DFT results

crystal & symmetry & case & method & single-axis instantaneous local moment (frontier-band DMFT) [Bohr magnetons] \\
\hline
calcite-type VBO3 & R-3c & bands: r2scan, kelvin: 600 & r²SCAN+DMFT on the frontier bands at 600 K & 2 \\